PBEsol predicts that substitutional Ru (Ru_Ge) in diamond-cubic germanium (uncharged) (remark: from a small supercell, whose images affect the defect strongly; the host's gap nearly or wholly closes in this functional; sensitive to a small gap between the defect's levels) has a force constant k of the Ru–Ge stretch (4 nearest Ge atoms) of 9.8 eV/Å².